First-principles data

Calculations on AlN ([0001], [1-100] shear strain component = +2.25%) with PET-OMat-S (machine-learned potential) yield an elastic strain energy of 1.888 meV atom⁻¹ and a tangential stress of 2.559 GPa.